DFT results

## Sr$_{4}$CrFeO$_{6}$ in C2/m, monoclinic, uniaxially strained by +1.6% along [001]
MACE-MPA-0 (machine-learned potential) results
E(ε) − E(0): 0.864 meV atom⁻¹
uniaxial tensile stress (negative in compression): 1.206 GPa

## Ag$_{3}$PS$_{4}$ in I$\bar{4}$2m, tetragonal, (001) biaxial strain, ε$_{∥}$ = -3%, ε$_{⊥}$ = 0
PET-MAD-S 1.6 (machine-learned potential) results
E(ε) − E(0): 16.09 meV atom⁻¹
avg. in-plane stress (+ = tension): -4.214 GPa

## Pb$_{4}$Sn$_{3}$S$_{6}$Se in Cm, monoclinic, uniaxially strained by +1% along [010]
DFT-PBEsol results
E(ε) − E(0): 0.427 meV atom⁻¹
uniaxial tensile stress (negative in compression): 0.615 GPa

## Ba$_{2}$BiBr in R$\bar{3}$m, rhombohedral, (0001) biaxial strain, ε$_{∥}$ = -3%, ε$_{⊥}$ = 0
PET-OMat-S (machine-learned potential) results
E(ε) − E(0): 14.01 meV atom⁻¹
avg. in-plane stress (+ = tension): -1.766 GPa

## In$_{2}$Ga$_{3}$Al$_{3}$As$_{8}$ in P3m1, trigonal, (10$\bar{1}$0) biaxial strain, ε$_{∥}$ = -2.4%, ε$_{⊥}$ = 0
PET-OMat-S (machine-learned potential) results
E(ε) − E(0): 13.64 meV atom⁻¹
avg. in-plane stress (+ = tension): -3.809 GPa

## SiSn in Cm, monoclinic, -0.5% biaxial strain parallel to (001)
DFT-r2SCAN results
E(ε) − E(0): 0.611 meV atom⁻¹
avg. in-plane stress (+ = tension): -0.646 GPa

## TaV$_{2}$Ge$_{2}$ in P4/mbm, tetragonal, uniaxially strained by +2% along [100]
MACE-MPA-0 (machine-learned potential) results
E(ε) − E(0): 4.228 meV atom⁻¹
uniaxial tensile stress (negative in compression): 4.450 GPa

## Mn2AlB2 MAB phase in Cmmm, +2% uniaxial strain along [001], other dimensions held
CHGNet 0.3.0 (machine-learned potential) results
E(ε) − E(0): 2.124 meV atom⁻¹
uniaxial tensile stress (negative in compression): 3.761 GPa

## HfZrIr$_{6}$B in F$\bar{4}$3m, cubic, (001) biaxial strain, ε$_{∥}$ = +3%, ε$_{⊥}$ = 0
SevenNet-0 (machine-learned potential) results
E(ε) − E(0): 46.83 meV atom⁻¹
avg. in-plane stress (+ = tension): 15.59 GPa

## Y$_{2}$CuGe$_{6}$ in Amm2, orthorhombic, uniaxially strained by +2% along [010]
PET-OMat-S (machine-learned potential) results
E(ε) − E(0): 2.280 meV atom⁻¹
uniaxial tensile stress (negative in compression): 1.852 GPa

## rhombohedral Bi, [1$\bar{1}$00]–[11$\bar{2}$0] shear strain: +2.25%
DFT-PBEsol results
E(ε) − E(0): 1.246 meV atom⁻¹
τ: 0.533 GPa

## Mg$_{6}$SnO$_{8}$ in Fm$\bar{3}$m, cubic, -0.75% biaxial strain parallel to (001)
DFT-r2SCAN results
E(ε) − E(0): 1.125 meV atom⁻¹
avg. in-plane stress (+ = tension): -2.100 GPa